Q: What does DFT (LDA) give for Be_{Mg} in magnesium metasilicate post-perovskite (Cmcm) (substitution level 1/6) (remark: doubtful: it includes the strain energy of another functional's geometry)?
A: The substitutional energy is 1.09 eV.

Q: What does vdW-DF2 give for Ca_{Sr} (next to 5 Ga and 2 Ge) in Sr4Ga3Ge (Pmm2) (substitution level 1/16)?
A: The substitutional energy is -0.01 eV.